DFT results

With vdW-DF3-opt2, we obtain for alpha-zirconium nitride iodide (Pmmn) a formation energy of -1.53 eV per atom. Calculations on BiZnO2Cl (P21/m) with r2SCAN+D4 yield a formation energy of -1.28 eV per atom. With r2SCAN+rVV10, we obtain for hexagonal AuPbSn (P63mc) a formation energy of -0.03 eV per atom. With r2SCAN+rVV10, we obtain for tetragonal YAsSe (P4/nmm) a formation energy of -1.67 eV per atom.